Calculations on Ti3Mo3Ge2Si (P-62m) (+2% axial strain in the [0001] direction) with LAK yield a calculated band gap of 0.00 eV. Calculations on Zn2STe (P3m1) (biaxially strained by +1.2% in the (11-20) plane) with HSE06 hybrid DFT yield a calculated band gap of 1.03 eV. Measurements on unstrained ZnS0.5Te0.5 (alloy) find a band gap of 2.36 eV.